Computed values

Crystal; Space group; Functional; Result
rhombohedral BaPd2Ge; No. 166; r²SCAN; "reflectance (450 nm) 44 %; reflectance (550 nm) 51 %; reflectance (633 nm) 46 %; reflectance (650 nm) 47 %"
tetragonal Mg12PtIn3; No. 123; r²SCAN; "interband ε2 (0.5 eV) 111; interband ε2 (0.75 eV) 63; interband ε2 (1 eV) 54; interband ε2 (1.25 eV) 42; interband ε2 (1.5 eV) 35; interband ε2 (2 eV) 13"
orthorhombic Ba2MnSe4; No. 62; r²SCAN+rVV10; states at the Fermi level 0.28 per eV per atom
KRhCdH6; P312; r²SCAN shifted to the HSE06 gap; "refractive index at long wavelengths 1.91; electronic permittivity 3.66; refractive index at 589 nm 1.97; birefringence at long wavelengths 0.169; birefringence at 589 nm 0.197; Abbe number 24"
Li2VF4; Imma; r²SCAN+U shifted to the HSE06 gap; "refractive index at long wavelengths 1.47; electronic permittivity 2.16; refractive index at 589 nm 1.48; birefringence at long wavelengths 0.052; birefringence at 589 nm 0.059; Abbe number 68"
tetragonal CsK2CdH5; No. 140; r²SCAN; "mean Bader charge (Cs) 0.76 e; mean Bader charge (K) 0.81 e; mean Bader charge (Cd) 0.51 e; mean Bader charge (H) -0.58 e"
monoclinic Gd2Sc2BI5; No. 12; r²SCAN+rVV10; "electron mass (along b) 0.96 m_e; electron mass (along c) 3.1 m_e; electron mass (normal to the bc plane) 7.0 m_e"
orthorhombic Ti3V3Pd2; No. 25; r²SCAN; formation energy -0.26 eV/atom